Computed values

Within rev-vdW-DF2, HCOOH on Ru(10-15) in the presence of preadsorbed Cp (1.8 × 10¹⁴ cm⁻²) (in-plane cell area 1.69 nm²) is found to have a smallest bond length between O of the adsorbate and Ru of the surface of 2.01 Å, a smallest bond length between C of the adsorbate and Ru of the surface of 2.12 Å, a longest O–C bond in the adsorbed species of 1.44 Å, an internal C-H bond length of the adsorbate of 1.10 Å and an internal O-H bond length of the adsorbate of 0.99 Å.